Simulation summary

HSE gives a Ga dangling bond (backed by three N) with added SH near the interface of Al2O3 on Al0.25Ga0.75N(0001) (0.8 Å into the Al₀.₂₅Ga₀.₇₅N from its (0001) gallium-face interface with Al₂O₃ (interface 1)) (remark: one site in one model; the site was built around H, so may be tight; a lower structure may be missing; the passivant also bonds to other atoms; a nearby site is lower; a lower state of another sort isn't counted; its depth differs with its charge; not checked against measurements) a binding energy (positive if bound) relative to a free SH radical (Fermi level at the VBM of Al0.25Ga0.75N) of 0.79 eV.
HISS gives near-interface Ga dangling bond (N3 backbonds) + SH, Si₃N₄ on polar GaN (0.6 Å into the GaN from its (0001) gallium-face interface with Si₃N₄ (interface 1)) (remark: one site in one model; the site was built around H, so may be tight; a lower structure may be missing; the passivant also bonds to other atoms; a nearby site is lower; a lower state of another sort isn't counted; the defect moves or rebonds away from this site; its depth differs with its charge; not checked against measurements) a binding energy (positive if bound) relative to a free SH radical (charge 0 before and after) of 2.58 eV and a binding energy (positive if bound) relative to a free SH radical (Fermi level at mid-gap of GaN) of 1.48 eV.